crystal	case	functional	remark	¹⁷O quadrupole coupling constant (C_Q) [MHz]
amorphous InGaZnO4	O atom (bonded to 2 Ga and 1 Zn; 3.66 Å from the defect) at interstitial H (charge -1; as a hydroxyl; nearest metals Zn at 2.4 Å, Ga at 2.5 Å, Ga at 2.7 Å, Zn at 2.9 Å and Zn at 2.9 Å)	LAK on r2SCAN geometries	such values missed their lab check; a learned potential made the glass; it may ionize in a larger cell; metals trap two of the electrons, and in HSE06 such forms are almost never as stable as charge +1	5.24